Crystal	Space group	System	Theory	n-type conductivity effective mass from HSE06 bands [m0]
SiBCP	P3m1	carriers: electrons	a thermal average over PBEsol's bands (fitted to HSE06's)	0.358